Within DFT-PBEsol, the band of the bend of NH bonded to two Si (mixed with the antisymmetric Si-N stretch of NH bonded to two Si; the 2nd highest in wavenumber of 3 such; one mode per cell) at the reacting site after the step N-HfCl3* + NH3 → N-HfCl2(NH2)* + HCl (earlier: HfCl4 binds at N-H and loses Cl as HCl) on β-Si3N4(0001) with 6.0 NH2 and 6.0 NH per nm² (1.5 nm² cell) (remark: not checked against measurements; the product may have lower forms) is found to have an infrared intensity (per cell, field normal to the surface) of 2.2 km/mol.
Within r²SCAN+rVV10, the band of the Si-H stretch of SiH bonded to three Si (one mode per cell) at the reacting site after the step SiH2* → SiH* + H* (bridging neighbouring atoms of two dimers in one row (Si and Ge)) on 2×1 Si(001) surface (clean except at the reaction site) (in-plane cell area of 2.4 nm²) (remark: not checked against measurements; the product may have lower forms) is found to have an infrared intensity (per cell, field normal to the surface) of 9.7 km/mol.
The band of the bend of OH bonded to Si (mixed with the Si-O stretch of OH bonded to Si; motion of the slab's own bonds; the lower in wavenumber of 2 such; one mode per cell) at the reacting site before the step Hf-O-H* + SiMe3(NMe2) → Hf-O-SiMe3* + HNMe2 (earlier: HfCl4 binds at O-H and loses Cl as HCl, then H2O replaces the grafted group's Cl with OH, releasing HCl (three times)) on (101)-oriented alpha-cristobalite SiO2 with 4.9 Q3 Si-OH surface sites per nm² (in-plane cell area of 1.6 nm²) was studied in rev-vdW-DF2 (remark: not checked against measurements), where its infrared intensity (per cell, field normal to the surface) equals 6.4 km/mol.
Within DFT-PBEsol, the band of the rock of CH3 bonded to N (the 2nd highest in wavenumber of 3 such; one mode per cell) at the reacting site after the step SiMe3* → SiMe2* + Me* (earlier: SiMe3(NMe2) dissociates at its bond to NMe2) on pristine Al(111) (in-plane cell area of 1.1 nm²) (remark: not checked against measurements; the product may have lower forms) is found to have an infrared intensity (per cell, field normal to the surface) of 0.2 km/mol.
The band of the antisymmetric deformation of CH3 bonded to N (mixed with the antisymmetric deformation of CH3 bonded to C; scissor of CH2 bonded to C and N; 6 modes per cell) at the reacting site after the step O-H* + Hf(NEtMe)4 → O-Hf(NEtMe)3* + HNEtMe on Ge(100)-(2×1) surface made up of H–Ge–Ge–OH dimers with all OH groups on one side of the row (in-plane cell area of 1.3 nm²) was studied in r²SCAN+rVV10 (remark: not checked against measurements; the product may have lower forms), where its infrared intensity (per cell, field normal to the surface) equals 7.5 km/mol.
Within DFT-PBEsol, the band of the symmetric Si-C stretch of CH3 bonded to Mo and Si (one mode per cell) at the reacting site before the step Cl* + SiMe3* → SiMe3Cl (earlier: SiMe3Cl dissociates at its bond to Cl) on pristine Mo(110) (in-plane cell area of 1.1 nm²) (remark: not checked against measurements) is found to have an infrared intensity (per cell, field normal to the surface) of 2.8 km/mol.
Within rev-vdW-DF2, the band of the bend of CH bonded to two C (mixed with the C-C stretch of CH bonded to two C; the 2nd highest in wavenumber of 9 such; one mode per cell) at the reacting site after the step OH* + aniline → NHPh* + H2O on hydroxylated (-111)-oriented monoclinic HfO2 surface with 2.3 × 10¹⁴ terminal and 2.3 × 10¹⁴ bridging OH per cm² (in-plane cell area of 1.3 nm²) (remark: not checked against measurements; the product may have lower forms) is found to have an infrared intensity (per cell, field normal to the surface) of 0.9 km/mol.
The band of the antisymmetric N-C stretch of CH3 bonded to N (mixed with the rock of CH3 bonded to N; 3 modes per cell) at the reacting site after the step C-H* + Hf(NMe2)4 → C-Hf(NMe2)3* + HNMe2 on diamond(111), with one H on each top C atom (0.9 nm² cell) was studied in rev-vdW-DF2 (remark: not checked against measurements; the product may have lower forms), where its infrared intensity (per cell, field normal to the surface) equals 1.4 km/mol.